DFT results

TASK predicts that MgTe in P42/mnm has a median photon energy of the optical transitions of 7.214 eV.
r2SCAN meta-GGA gives Cd<sub>2</sub>Se<sub>3</sub>TeZn<sub>2</sub> in P3m1 a median photon energy of the optical transitions of 5.122 eV.
r2SCAN meta-GGA predicts that Pd2SnS6 in C2/m has a median photon energy of the optical transitions of 2.409 eV.
N12 predicts that sodium hydrogen selenide (NaHSe) in C2/m has a median photon energy of the optical transitions of 6.494 eV.
DFT (PBEsol) gives As<sub>2</sub>Ga<sub>5</sub>Sb<sub>3</sub> in C2 a median photon energy of the optical transitions of 2.716 eV.
r2SCAN+rVV10 gives LaLuN<sub>4</sub>O<sub>2</sub>Ta<sub>2</sub> in Fmm2 a median photon energy of the optical transitions of 5.110 eV.
TASK gives CaSe<sub>4</sub>Sr in P4/nbm (in the SrCaTe<sub>4</sub> lattice) a median photon energy of the optical transitions of 6.491 eV.
r2SCAN meta-GGA predicts that Sc2SSe2 in I41md (at 2 GPa) has a median photon energy of the optical transitions of 5.132 eV.
TM predicts that Pb3CdSe4 in I4/mmm has a median photon energy of the optical transitions of 2.656 eV.
r2SCAN meta-GGA predicts that Au<sub>2</sub>BiCs<sub>4</sub>P in Amm2 (in the Cs<sub>4</sub>Ag<sub>2</sub>PBi lattice) has a median photon energy of the optical transitions of 3.329 eV.
TASK predicts that B8 barium monoxide ((11-20)-plane biaxial strain: -1.6%) has a median photon energy of the optical transitions of 9.764 eV.
DFT (PBEsol) predicts that perovskite bismuth indate in Pna2<sub>1</sub> (+2.25% biaxial (100) strain at constant perpendicular cell length) has a median photon energy of the optical transitions of 5.548 eV, an energy relative to the unstrained structure of 7.659 meV/atom and a ⟨σ<sub>∥</sub>⟩ (tension positive) of 4.085 GPa.